r2SCAN+rVV10 run on a free-standing (10-10) film of 5 cation layers cut from hexagonal (P-3m1) La2O3, indexed on a 3.9 × 3.9 × 6.1 Å cell, bare (remark: not checked against measurements) finished: layer-averaged cation Bader charge (cation layer 1, numbered from the side with the higher vacuum level) = 2.05 e, layer-averaged cation Bader charge (cation layer 2, numbered from the side with the higher vacuum level) = 2.08 e, layer-averaged cation Bader charge (cation layer 3, numbered from the side with the higher vacuum level) = 2.08 e, layer-averaged cation Bader charge (cation layer 4, numbered from the side with the higher vacuum level) = 2.08 e, layer-averaged cation Bader charge (cation layer 5, numbered from the side with the higher vacuum level) = 2.05 e